{"formula": "LaScTaNbO8", "sg": "Cm", "xc": "RPBE", "remark": "doubtful: it includes the strain energy of another functional's geometry", "energy of mixing from LaScTa2O8 and LaScNb2O8 in the Cm structure [meV/atom]": 1.469}